Task: estimate the DFT-HSE06 result for Ca2Bi2Se2S3 (space group R-3m, rhombohedral).
Answer: calculated E_gap 1.85 eV

Q: What does DFT (LDA) give for Cs3Zr2Cl9 (space group R-3c, rhombohedral) (compare: mixture)?
A: The LDA equilibrium volume is 27.26 Å3/atom and the energy of formation ΔEf (DFT-LDA) is -2.153 eV/atom.

Q: What does DFT-r2SCAN give for Lu2ZnGeO6 (space group P21/c, monoclinic)?
A: The net spin moment is 0.00 μB per atom.

Q: What does DFT-r2SCAN give for Eu2VO4 (space group I4/mmm, tetragonal)?
A: The incompressibility is 165 GPa.

Q: What does r2SCAN+rVV10 give for RbMn4AsSe3 (space group Amm2)?
A: The net spin moment is 0.00 μB per atom.

Task: estimate the r2SCAN+rVV10, harmonic result for MgBe2P2 (space group P-3m1, trigonal).
Answer: lowest zone-centre optical mode frequency calculated with r2SCAN (negative if imaginary) 172 cm-1, highest zone-centre mode frequency from r²SCAN, neglecting LO–TO splitting 531 cm-1, DFT (r2SCAN) frequency of the lowest-lying period-doubling lattice mode (imaginary taken as negative) 97 cm-1, largest imaginary phonon frequency (r2SCAN, given as negative, 0 if none) 0 cm-1, highest r2SCAN phonon frequency 594 cm-1 and mean vibrational frequency from the r²SCAN functional 334 cm-1

Q: What does r2SCAN+rVV10 give for Na2Ca4Te2Se3 (space group P-3m1)?
A: The net spin moment is 0.00 μB per atom.

Q: What does DFT-r2SCAN give for ZnTi(BO3)2 (space group R-3, rhombohedral) (remark: the crystal is unstable)?
A: The energy released on reacting with solid Si is 2.34 eV per Si atom.

Task: estimate the r2SCAN+rVV10 result for MnRhP (space group P4/nmm).
Answer: V/N 13.8 Å3/atom

Q: What does DFT-r2SCAN give for Ca3NbBi5 (space group P63/mcm, hexagonal)?
A: The E_f is -0.55 eV/atom.

Q: What does DFT-PBE give for Np3Os4Pt5 (space group R3m, rhombohedral)?
A: The largest atom-resolved magnetic moment is 3.43 Bohr magnetons, the saturation magnetic polarisation Js is 0.50 T, the absolute DOS spin polarization at EF is 70 % and the energy of the lowest non-ferromagnetic order relative to the ferromagnetic state is 20 meV per magnetic atom.

Task: estimate the DFT-HSE06 result for double perovskite Cs2NaBiI6.
Answer: calculated E_gap 3.00 eV

Q: What does r2SCAN+rVV10 give for Ba3Ge4C2 (space group Ibam)?
A: The rigidity modulus is 18 GPa and the Young's modulus of elasticity is 46 GPa.

Q: What does DFT-r2SCAN give for cubic BaFeO3 (space group Pm-3m, cubic)?
A: The theoretical density is 6.55 g/cm³, the E_hull (compound itself excluded from the hull) is 68 meV per atom, the crystal binding energy relative to isolated atoms is 5.24 eV/atom and the total DOS at the Fermi energy is 0.11 per eV per atom.
Measurements on BaFeO3 (perovskite type) find a density of 6.303 g/cm³ (X-ray cell volume).

Q: What does DFT-HSE06 give for CaCN2 (space group R-3m, rhombohedral)?
A: The E_f is -0.90 eV/atom.
As measured, it has a formation enthalpy of -84 kcal/mol (298 K).

Task: estimate the r2SCAN+rVV10 result for PdTcBr6 (space group C2/m, monoclinic).
Answer: largest atom-resolved magnetic moment 2.11 Bohr magnetons, saturation magnetic polarisation Js 0.00 T and energy of the lowest non-ferromagnetic order relative to the ferromagnetic state -39.1 meV per magnetic atom